HfNb2CN2 (P3m1), -1.5% biaxial strain in the (0001) plane by BLYP -> atomic volume 11.7 A^3/atom
GeSi<sub>2</sub>C<sub>3</sub> (Cm) by optB88-vdW -> ΔH<sub>f</sub> 0.68 eV atom⁻¹
Ga2AlAs3 (P63mc) by HSE06@PBE -> calculated band-gap energy 1.20 eV
Ga<sub>2</sub>Al<sub>2</sub>GeO<sub>8</sub> (C2/m), under 1.5 GPa pressure by DFT (PBEsol) -> direction-averaged hole mass m<sub>h</sub> (harmonic mean) 2.901 m_e